Computed values

We ran PBE on a neutral vacancy on the Al sublattice (14-fold site) in LuCu₄Al₈ (Immm) (26-atom supercell, referenced to the pure elements) and found that its ΔEf is 0.8 eV.